First-principles data

## (2×1)-reconstructed Si(100) surface with each dimer atom capped by one Cl, surface Si atom (bonded to 3 Si, and to Br of the adsorbate; 1.9 Å below the adsorbate-free surface's top heavy atom) beside reacted HfBr4 (split into Br3ClHf (with Cl from the slab, with no bond to the surface) and Br (on Si)), adsorbed at an areal density of 0.85/nm²
r2SCAN+rVV10 results
remark: other products may be lower
smallest bond length d(Si–Si): 2.36 Å
max. Si-Si bond distance: 2.42 Å
Si–Br bond length to the adsorbate: 2.22 Å